First-principles data

| crystal | space group | theory | result | experimental value |
|---|---|---|---|---|
| Y3UN4 | Pm-3m | r²SCAN | crystal density 7.93 g/cc; formation energy with respect to competing phases 44 meV/atom; cohesive energy per atom 6.45 eV/atom; density of states at the Fermi level 0.31 per eV per atom | - |
| orthorhombic OsPY | Pnma | r²SCAN | crystal density 10.06 g/cc; formation energy with respect to competing phases 321 meV/atom; cohesive energy per atom 6.14 eV/atom; density of states at the Fermi level 0.26 per eV per atom | - |
| triclinic Li8O9Sb2 | P-1 | r²SCAN | crystal density 4.10 g/cc; formation energy with respect to competing phases 72 meV/atom; cohesive energy per atom 4.24 eV/atom | - |
| BaNi2Si2 | Cmcm | GGA-PBE | crystal density 5.17 g/cc; formation energy with respect to competing phases -42 meV/atom; cohesive energy per atom 4.67 eV/atom; density of states at the Fermi level 0.34 per eV per atom | - |
| hexagonal Ag12S2Te5 | P6/mmm | GGA-PBE | crystal density 7.53 g/cc; formation energy with respect to competing phases 50 meV/atom; cohesive energy per atom 2.56 eV/atom; density of states at the Fermi level 0.24 per eV per atom | - |
| orthorhombic Cr3F8 | Cmmm | r²SCAN+U | crystal density 2.84 g/cc; formation energy with respect to competing phases 51 meV/atom | - |
| monoclinic manganese(II) metavanadate | C2/m | GGA-PBE | crystal density 3.42 g/cc; formation energy with respect to competing phases 23 meV/atom; cohesive energy per atom 5.90 eV/atom | - |
| tetragonal zirconium silicon selenide | P4/nmm | r²SCAN | crystal density 5.80 g/cc; formation energy with respect to competing phases -87 meV/atom; cohesive energy per atom 5.50 eV/atom; density of states at the Fermi level 0.08 per eV per atom | density 5.98 g/cm³ (tetragonal, X-ray density) |
| cubic GdInPt4 | F-43m | r²SCAN | crystal density 15.89 g/cc; formation energy with respect to competing phases 9 meV/atom; cohesive energy per atom 5.72 eV/atom; density of states at the Fermi level 0.55 per eV per atom | - |
| tetragonal AsKSr | P4/nmm | r²SCAN+rVV10 | crystal density 2.98 g/cc; formation energy with respect to competing phases 60 meV/atom; cohesive energy per atom 2.93 eV/atom | - |
| monoclinic Ba2Co2O5 | Cc | r²SCAN+U | crystal density 5.57 g/cc | - |
| MgHf2TaN5 | Cm | r²SCAN+rVV10 | crystal density 9.24 g/cc; formation energy with respect to competing phases 54 meV/atom; cohesive energy per atom 6.90 eV/atom | - |
| double perovskite Ca2FeMoO6 | - | r²SCAN | crystal density 4.76 g/cc; formation energy with respect to competing phases 11 meV/atom; cohesive energy per atom 5.73 eV/atom; density of states at the Fermi level 0.21 per eV per atom | - |
| ScCo2Ga | Fm-3m | r²SCAN | crystal density 7.50 g/cc | - |
| tetragonal ITe2Tl5 | I4/mcm | r²SCAN | crystal density 8.10 g/cc; formation energy with respect to competing phases -27 meV/atom; cohesive energy per atom 2.51 eV/atom | - |
| cubic BaBr6MgRb2 | Fm-3m | r²SCAN+rVV10 | crystal density 3.60 g/cc; formation energy with respect to competing phases 97 meV/atom; cohesive energy per atom 3.45 eV/atom | - |
| orthorhombic IrO4Rb3 | Pmn21 | GGA-PBE | crystal density 4.79 g/cc; formation energy with respect to competing phases -62 meV/atom; cohesive energy per atom 3.96 eV/atom | - |
| orthorhombic CoFeMn | Pnma | r²SCAN | crystal density 7.66 g/cc; cohesive energy per atom 4.24 eV/atom; density of states at the Fermi level 0.55 per eV per atom | - |
| orthorhombic CsKO14Si4Ta2 | Amm2 | r²SCAN | crystal density 4.50 g/cc; formation energy with respect to competing phases 21 meV/atom; cohesive energy per atom 6.42 eV/atom | - |
| trigonal potassium hexahydridosilicate | P-3m1 | GGA-PBE | crystal density 1.61 g/cc; formation energy with respect to competing phases 18 meV/atom; cohesive energy per atom 2.37 eV/atom | - |
| monoclinic La4N2S3 | C2/m | GGA-PBE | crystal density 4.94 g/cc; formation energy with respect to competing phases -50 meV/atom; cohesive energy per atom 6.00 eV/atom | - |
| orthorhombic B3Os2Ta4 | Cmcm | GGA-PBE | crystal density 16.38 g/cc; formation energy with respect to competing phases 29 meV/atom; cohesive energy per atom 8.16 eV/atom; density of states at the Fermi level 0.48 per eV per atom | - |
| cubic B6Ni21Np2 | Fm-3m | r²SCAN | crystal density 9.92 g/cc; cohesive energy per atom 5.23 eV/atom; density of states at the Fermi level 0.779 per eV per atom | - |
| P | I4/mmm | optB86b-vdW | crystal density 3.32 g/cc; formation energy with respect to competing phases 195 meV/atom; density of states at the Fermi level 0.47 per eV per atom | P (yellow, I-43m): density 1.83 g/cm³ (288 to 293 K) |